Computed values

compound  space group  case  functional  remark  result
W substituting for Ga, with H added, near the a-Al2O3/a-InGa3Zn2O8 interface  -  a-InGa3Zn2O8 side of interface 1, d = 6.3 Å  r²SCAN  one site in one model; this method missed its lab check  O–H bond length in charge state +4 0.973 Å; O-H stretch harmonic vibrational frequency in the +4 charge state 3553 1/cm; anharmonic O-H stretch wavenumber, charge state +4 3306 1/cm; O-D stretch frequency in the harmonic approximation, charge state +4 2587 1/cm; anharmonic stretch wavenumber of the O-D bond, charge +4 2457 1/cm
OSG (SiCOH) with a Si-CH2-Si to Si-O-Si ratio of 1:3 (Si32C16O48H32 cell)  -  reaction Si-C + HF → Si-F + H-C of one molecule with one Si-C bond, lowest obtained in a survey of bonds of the same type  r2SCAN+rVV10  this method missed its lab check on reaction energies; the glass is a bond-switching model  reaction energy relative to the gas-phase molecule and the pristine glass (negative = exothermic) -1.72 eV
freestanding (101)-oriented HfO2 thin film 8 cation layers thick, cut from the ferroelectric orthorhombic Pca2_1 phase  -  bulk polarization along c, both surfaces with 3 HCl adsorbed apiece per 36 Å² cell, surface polarity assigned as cleaved  PBEsol on r2SCAN+rVV10 geometries  not checked against measurements; the film left that phase as it relaxed, and what it became depends on the search  slab energy in excess of the bulk crystal and free HCl at 0 K, divided by the total area of both surfaces -0.139 J m-2; formation energy relative to monoclinic P21/c bulk and gas-phase HCl at 0 K 20.6 meV per cation; integral adsorption energy per HCl, starting from the uncovered film (negative for exothermic uptake) -1.597 eV
amorphous Ga2O3  -  O atom (bonded to 4 Ga; to 3 Ga without the defect; 3.91 Å from the defect) at an O vacancy holding one H (charge +1; as H on metal; the missing O was bonded to 3 Ga; nearest metals Ga at 1.7 Å, Ga at 2.0 Å, Ga at 2.0 Å, Ga at 2.9 Å and Ga at 3.1 Å)  LAK on r2SCAN geometries  such values missed their lab check; a learned potential made the glass  ¹⁷O quadrupolar coupling constant C_Q -3.05 MHz
neutral K atom interacting with a neutral I atom in vacuum  -  unrestricted formalism, lowest electronic state obtained  scalar-relativistic MP2  unlike r2SCAN's  excess of α over β electrons at an interatomic distance of 1.3 Å 0.00
gas-phase reaction CHCF → CHC + F  -  -  PBE0-D3(BJ)  not checked against measurements  Δ_rH(298 K) 550.2 kJ/mol; entropy change of the reaction at 298 K and 1 bar 140 J/(mol K)
gas-phase reaction SiMe3(NHSiMe3) + HF → SiMe3F + SiMe3(NH2)  -  -  r2SCAN-D4//PBE0-D3(BJ)  not checked against measurements  ΔH_rxn at 298 K -85.1 kJ/mol
tetragonal NbBe12  I4/mmm  after r2SCAN structural relaxation  r2SCAN with spin–orbit coupling + Boltzmann transport with a constant relaxation time  the same calculation in r2SCAN missed its lab check on Hall coefficients for a constant mean free path  ordinary Hall coefficient R_0 at 295 K in a weak field parallel to a (negative for electron-like carriers) 4.43 ×10⁻¹⁰ m³/C; 295 K low-field ordinary Hall coefficient (B along c, electrons negative, holes positive) 9.26 ×10⁻¹⁰ m³/C; directional mean of the ordinary Hall coefficient for ω_cτ ≪ 1 at 295 K (R_H < 0 for electrons) 6.04 ×10⁻¹⁰ m³/C